{"formula": "tetragonal AgLaRu2Ge2", "sg": "P4mm", "xc": "PBEsol", "density of electronic states g(E) within roughly 0.2 eV on either side of the Fermi level [states/eV per atom]": 0.321, "isotropic shear modulus μ (Hill approximation) [GPa]": 27.72, "Young's modulus (Voigt–Reuss–Hill average) [GPa]": 76.76, "elastic stiffness constant C11 [GPa]": 194.0, "elastic stiffness constant C12 [GPa]": 76.10, "elastic stiffness constant C13 [GPa]": 70.48}
{"formula": "orthorhombic La2PtAuZn4", "sg": "Amm2", "xc": "BLYP", "density of electronic states g(E) within roughly 0.2 eV on either side of the Fermi level [states/eV per atom]": 0.640}
{"formula": "trigonal WTiSi3C5", "sg": "P3m1", "case": "[11-20] axis strained uniaxially by -0.8%", "xc": "r2SCAN+D3(BJ)-ATM+SOC", "remark": "doubtful: the cells may differ in a second way, such as a distortion that only some of them made, so their differences needn't come from the stated change", "density of electronic states g(E) within roughly 0.2 eV on either side of the Fermi level [states/eV per atom]": 0.250, "energy relative to the unstrained structure [meV atom⁻¹]": -0.322, "σ_uniaxial (tensile > 0) [GPa]": -1.676}
{"formula": "cubic Mn3AuN", "sg": "Pm-3m", "xc": "WC", "remark": "not the ground state", "density of electronic states g(E) within roughly 0.2 eV on either side of the Fermi level [states/eV per atom]": 0.439, "spin polarization around the Fermi energy [%]": -4.50, "maximum local spin moment [Bohr magnetons]": 3.145}
{"formula": "tetragonal YNiCuSi2", "sg": "I-4m2", "xc": "WC", "density of electronic states g(E) within roughly 0.2 eV on either side of the Fermi level [states/eV per atom]": 0.387}
{"formula": "CrB-type NbB", "sg": "Cmcm", "case": "+1.6% biaxial strain in the (001) plane, other dimensions held", "xc": "r2SCAN+D3(BJ)", "density of electronic states g(E) within roughly 0.2 eV on either side of the Fermi level [states/eV per atom]": 0.235, "⟨vF⟩ [10⁵ m/s]": 6.071, "energy relative to the unstrained structure [meV atom⁻¹]": 11.71, "mean biaxial stress (tension positive) [GPa]": 10.01}
{"formula": "cubic Li3Ga", "sg": "Fm-3m", "xc": "r2SCAN+rVV10", "density of electronic states g(E) within roughly 0.2 eV on either side of the Fermi level [states/eV per atom]": 0.376, "⟨vF⟩ [10⁵ m/s]": 8.559}
{"formula": "hexagonal TaNi6In", "sg": "P-6m2", "xc": "r2SCAN+rVV10", "density of electronic states g(E) within roughly 0.2 eV on either side of the Fermi level [states/eV per atom]": 0.410}
{"formula": "orthorhombic TiNb2TaC4", "sg": "Pmmm", "xc": "LDA (VWN)", "density of electronic states g(E) within roughly 0.2 eV on either side of the Fermi level [states/eV per atom]": 0.353}
{"formula": "TiZr5C3", "sg": "R3", "case": "on the lattice of TiTa5C3", "xc": "PBEsol", "density of electronic states g(E) within roughly 0.2 eV on either side of the Fermi level [states/eV per atom]": 0.728}
{"formula": "LaAuAs", "sg": "P3m1", "xc": "MS-B86bl", "density of electronic states g(E) within roughly 0.2 eV on either side of the Fermi level [states/eV per atom]": 0.626, "⟨vF⟩ [10⁵ m/s]": 3.910}
{"formula": "Zr3RuZn2", "sg": "P4/mmm", "xc": "r²SCAN", "density of electronic states g(E) within roughly 0.2 eV on either side of the Fermi level [states/eV per atom]": 0.366}
{"formula": "rhombohedral ordered Sn0.25Ge0.75", "sg": "R-3m", "xc": "r²SCAN", "density of electronic states g(E) within roughly 0.2 eV on either side of the Fermi level [states/eV per atom]": 0.031}
{"formula": "cubic NbC", "sg": "Pm-3m", "xc": "r²SCAN", "density of electronic states g(E) within roughly 0.2 eV on either side of the Fermi level [states/eV per atom]": 1.011}
{"formula": "orthorhombic CrNi2", "sg": "Immm", "case": "at the lattice parameters of MoNi2", "xc": "r²SCAN", "density of electronic states g(E) within roughly 0.2 eV on either side of the Fermi level [states/eV per atom]": 1.002, "⟨vF⟩ [10⁵ m/s]": 2.659}
{"formula": "trigonal Mo3IrCuAl3", "sg": "P3m1", "xc": "TM", "remark": "doubtful: the average over energy may be far from the value at the Fermi level itself, and can even change the other way", "density of electronic states g(E) within roughly 0.2 eV on either side of the Fermi level [states/eV per atom]": 0.535}
{"formula": "CaF2-type NiSi2", "case": "(001) biaxial strain, ε = +2%", "xc": "WC", "density of electronic states g(E) within roughly 0.2 eV on either side of the Fermi level [states/eV per atom]": 0.297, "⟨vF⟩ [10⁵ m/s]": 6.588}
{"formula": "orthorhombic Mo", "sg": "Cccm", "xc": "PBEsol", "density of electronic states g(E) within roughly 0.2 eV on either side of the Fermi level [states/eV per atom]": 1.083}
{"formula": "cubic LuNi4Ga", "sg": "F-43m", "xc": "HSE06", "density of electronic states g(E) within roughly 0.2 eV on either side of the Fermi level [states/eV per atom]": 0.524}
{"formula": "rhombohedral Hf2IrAl3", "sg": "R-3m", "xc": "HSE06", "density of electronic states g(E) within roughly 0.2 eV on either side of the Fermi level [states/eV per atom]": 0.416}
{"formula": "Cu3Au-type Pt3Pb", "xc": "LDA", "density of electronic states g(E) within roughly 0.2 eV on either side of the Fermi level [states/eV per atom]": 0.304, "⟨vF⟩ [10⁵ m/s]": 2.902}
{"formula": "tetragonal YZn2Ga2", "sg": "I4/mmm", "case": "at a pressure of 3 GPa", "xc": "LDA (VWN)", "density of electronic states g(E) within roughly 0.2 eV on either side of the Fermi level [states/eV per atom]": 0.248}
{"formula": "Zr3Mo", "sg": "Immm", "xc": "r²SCAN", "density of electronic states g(E) within roughly 0.2 eV on either side of the Fermi level [states/eV per atom]": 0.969, "⟨vF⟩ [10⁵ m/s]": 3.796}
{"formula": "orthorhombic TiFeB2", "sg": "Amm2", "xc": "HSE06", "density of electronic states g(E) within roughly 0.2 eV on either side of the Fermi level [states/eV per atom]": 0.219, "spin polarization around the Fermi energy [%]": -30.10, "maximum local spin moment [Bohr magnetons]": 2.752}